r2SCAN run on BaYPt2Zn2 [P-3m1] finished: real permittivity ε′ at 633 nm = -7.6, imaginary relative permittivity (2nk) at 633 nm = 17
r2SCAN run on Ti4Ru5Ga [P4/mmm, tetragonal] finished: real permittivity ε′ at 633 nm = 25, imaginary relative permittivity (2nk) at 633 nm = 32
r2SCAN run on La2B3Br [P-6m2, hexagonal] finished: real permittivity ε′ at 633 nm = 5.0, imaginary relative permittivity (2nk) at 633 nm = 13
r2SCAN run on Ti3Mn [Cmcm, orthorhombic] finished: real permittivity ε′ at 633 nm = 1.8, imaginary relative permittivity (2nk) at 633 nm = 17
r2SCAN run on MgAl2 [Fd-3m, cubic] finished: real permittivity ε′ at 633 nm = -41, imaginary relative permittivity (2nk) at 633 nm = 31
r2SCAN+rVV10 run on La2AgSe [Cmcm, orthorhombic] finished: real permittivity ε′ at 633 nm = -2.2, imaginary relative permittivity (2nk) at 633 nm = 6.5
r2SCAN run on Y4RhAg3 [P4/mmm] finished: real permittivity ε′ at 633 nm = -3.3, imaginary relative permittivity (2nk) at 633 nm = 6.8
r2SCAN run on Sr2AuZnSn2 [P-6m2, hexagonal] finished: real permittivity ε′ at 633 nm = 2.2, imaginary relative permittivity (2nk) at 633 nm = 13
r2SCAN run on La5B2O2N4 [C2/m, monoclinic] finished: real permittivity ε′ at 633 nm = 1.3, imaginary relative permittivity (2nk) at 633 nm = 2.6
r2SCAN run on Sc4AsTe3 [I4/mmm] finished: real permittivity ε′ at 633 nm = 4.8, imaginary relative permittivity (2nk) at 633 nm = 3.5
r2SCAN run on YAuGa [Pnma, orthorhombic] finished: real permittivity ε′ at 633 nm = -1.9, imaginary relative permittivity (2nk) at 633 nm = 15
r2SCAN+U run on CrO2 [Pnma, orthorhombic] finished: real permittivity ε′ at 633 nm = 0.82, imaginary relative permittivity (2nk) at 633 nm = 3.1
r2SCAN run on La3Pt2Al9 [Immm] finished: real permittivity ε′ at 633 nm = 0.82, imaginary relative permittivity (2nk) at 633 nm = 26
r2SCAN run on Zr2B [Cmcm, orthorhombic] finished: real permittivity ε′ at 633 nm = -2.9, imaginary relative permittivity (2nk) at 633 nm = 16
r2SCAN run on Sr2Al2Ge3 [C2/m, monoclinic] finished: real permittivity ε′ at 633 nm = 13, imaginary relative permittivity (2nk) at 633 nm = 11
r2SCAN run on ScZrGa6 [P4/mmm, tetragonal] finished: real permittivity ε′ at 633 nm = -1.3, imaginary relative permittivity (2nk) at 633 nm = 28
r2SCAN run on Ti2C [Pnma, orthorhombic] finished: real permittivity ε′ at 633 nm = 3.6, imaginary relative permittivity (2nk) at 633 nm = 13
r2SCAN run on Ca3Pd2P4 [C2/m, monoclinic] finished: real permittivity ε′ at 633 nm = 7.1, imaginary relative permittivity (2nk) at 633 nm = 8.3
r2SCAN run on CrMnRhSi [F-43m, cubic] finished: real permittivity ε′ at 633 nm = 13, imaginary relative permittivity (2nk) at 633 nm = 17
r2SCAN run on Zr2Ag [Cmcm] finished: real permittivity ε′ at 633 nm = -6.6, imaginary relative permittivity (2nk) at 633 nm = 24
r2SCAN run on AuBiAs2 [C2/m, monoclinic] finished: real permittivity ε′ at 633 nm = -4.7, imaginary relative permittivity (2nk) at 633 nm = 19
r2SCAN run on Li2MgPt2Si2 [R-3m, rhombohedral] finished: real permittivity ε′ at 633 nm = -6.6, imaginary relative permittivity (2nk) at 633 nm = 13
r2SCAN run on LaRuIr2Ga4 [R-3m, rhombohedral] finished: real permittivity ε′ at 633 nm = 0.95, imaginary relative permittivity (2nk) at 633 nm = 15
r2SCAN run on LaCu2GaP [I4mm] finished: real permittivity ε′ at 633 nm = 5.2, imaginary relative permittivity (2nk) at 633 nm = 16
r2SCAN run on Ni2AlSi [P21, monoclinic] finished: real permittivity ε′ at 633 nm = 9.4, imaginary relative permittivity (2nk) at 633 nm = 23
r2SCAN run on Ti3Cu [P4/mmm, tetragonal] finished: real permittivity ε′ at 633 nm = -10, imaginary relative permittivity (2nk) at 633 nm = 19
r2SCAN run on NbRh6Pt2 [C2/m, monoclinic] finished: real permittivity ε′ at 633 nm = -17, imaginary relative permittivity (2nk) at 633 nm = 36
r2SCAN run on Y5AgS4 [C2/m] finished: real permittivity ε′ at 633 nm = -6.9, imaginary relative permittivity (2nk) at 633 nm = 10
r2SCAN run on Ag3In2SbSe6 [P-3m1] finished: real permittivity ε′ at 633 nm = 12, imaginary relative permittivity (2nk) at 633 nm = 12
r2SCAN run on BaMg3Ag2 [P6/mmm, hexagonal] finished: real permittivity ε′ at 633 nm = -14, imaginary relative permittivity (2nk) at 633 nm = 12
r2SCAN run on Ti3Co2Au [P4/mmm, tetragonal] finished: real permittivity ε′ at 633 nm = 2.6, imaginary relative permittivity (2nk) at 633 nm = 15
r2SCAN+rVV10 run on K3Sb2 [C2/c] finished: real permittivity ε′ at 633 nm = 4.7, imaginary relative permittivity (2nk) at 633 nm = 1.6